Simulation summary

formula, symmetry, case, theory, remark, k_stretch(F–Ge) for the 4 nearest Ge atoms [eV/Å²], radial spring constant between fluorine and the 5th to 10th closest germanium atoms [eV/Å²]
diamond-cubic Ge, Fd-3m, "interstitial F, charge -1", DFT-PBEsol, the host's gap nearly or wholly closes in this functional, -0.3, 0.6